Calculated properties

## substitutional Mg on the Si site at the Si-terminated CoSi2(111)/N-terminated WC-type TaN(0001) coincidence interface, substituting on the most compressed Si site, one solute atom per 0.86 nm², matched at 7:12 surface cells, rotated by 10.9°, TaN strained by -2.2% and -2.2%
r2SCAN results
remark: not checked against measurements; an idealized interface, with no sites tried inside the TaN; a lower structure may exist; the clean interface may be only metastable
solute binding energy relative to a substitutional site in bulk CoSi2, negative if bound: -1.04 eV

## Ru-for-Co substitution at the Σ5 (310)[001] STGB of fluorite CoSi2, one solute atom per 0.89 nm²
RPBE results
remark: not checked against measurements
minimum segregation energy over all sites, relative to a substitutional site in bulk CoSi2 (negative if bound): -1.14 eV